compound & system & method & remark & result \\
\hline
bare (100)-oriented MgO surface & one impact of a neutral 25 eV Ar atom, incident along the normal, aimed at a point 0.1 Å from the highest Mg atom, on a line that passes 0.10 Å from Mg at the top and 0.09 Å from O 2.1 Å below the top, slab at 0 K & r2SCAN molecular dynamics & not checked against measurements; one trajectory, not a mean & number of broken bonds remaining in the slab 0.00 \\
rearranged form of amorphous SiO2 with F & one impact of a neutral 35 eV Ar atom, incident along the normal, aimed at a point 0.1 Å from the highest atom, which is F, on a line that passes 0.10 Å from F 0.8 Å above the top and 1.02 Å from Si 0.4 Å below the top, slab at 0 K & r2SCAN molecular dynamics & not checked against measurements; a longer run might end differently; the slab is thin for this impact; one trajectory, not a mean; a learned potential made the glass & post-relaxation number of broken bonds between the remaining slab atoms 1; number of bonds formed in the slab between the remaining atoms after relaxation 2 \\
monolayer of WSe2 & one impact of a neutral 35 eV Ar atom, incident along the normal, aimed at a point 0.1 Å from the middle of the widest gap between the top atoms, on a line that passes 1.81 Å from Se at the top and 1.94 Å from Se at the top, slab at 0 K & PBEsol molecular dynamics & not checked against measurements; one trajectory, not a mean & number of broken bonds remaining in the slab 0.00 \\
4H-SiC(0001) (H-covered, one H atop each uppermost Si) & one impact of a neutral 25 eV Ar atom, at normal incidence onto a 0 K slab, aimed 0.1 Å from the highest Si, flight line 0.10 Å from H (height 1.5 Å above the top) and 0.10 Å from Si (at the top) & r2SCAN molecular dynamics & not checked against measurements; one trajectory, not a mean & post-relaxation number of broken bonds between the remaining slab atoms 0.00 \\
Mo(110)-(2×1)-O, 0.5 ML O in threefold hollow sites & one impact of a neutral 50 eV Ar atom, normal incidence, aimed 0.1 Å from the middle of the widest gap between the top atoms, path passing 1.57 Å from Mo 0.1 Å below the top and 1.60 Å from Mo 0.1 Å below the top, slab at 0 K & r2SCAN molecular dynamics & not checked against measurements; one trajectory, not a mean & number of broken bonds remaining in the slab 0.00 \\
Cl-passivated 2×1 Si(100) surface with each dimer atom capped by a single Cl & one impact of a neutral 50 eV Ar atom, incident at 30° from the normal, on a line that passes 1.19 Å from Cl 1.9 Å above the top and 1.03 Å from Si 1.2 Å below the top, slab at 0 K & r2SCAN molecular dynamics & not checked against measurements; one trajectory, not a mean & post-relaxation number of broken bonds between the remaining slab atoms 7; number of bonds formed in the slab between the remaining atoms after relaxation 7 \\
bare TiN(100) & one impact of a neutral 25 eV Ar atom, incident along the normal, on a line that passes 0.63 Å from N at the top and 1.49 Å from Ti 0.2 Å below the top, slab at 0 K & r2SCAN molecular dynamics & not checked against measurements; one trajectory, not a mean & number of broken bonds remaining in the slab 0.00 \\
free monolayer of h-BN & one impact of a neutral 15 eV Ar atom, incident along the normal, on a line that passes 0.71 Å from B at the top and 0.73 Å from N at the top, slab at 0 K & r2SCAN molecular dynamics & not checked against measurements; one trajectory, not a mean & number of broken bonds remaining in the slab 0.00 \\
bare monoclinic ZrO2(-111) & one impact of a neutral 25 eV Ar atom, incident along the normal, on a line that passes 0.79 Å from O 1.2 Å below the top and 1.61 Å from Zr 1.2 Å below the top, slab at 0 K & r2SCAN molecular dynamics & not checked against measurements; one trajectory, not a mean & number of broken bonds remaining in the slab 0.00 \\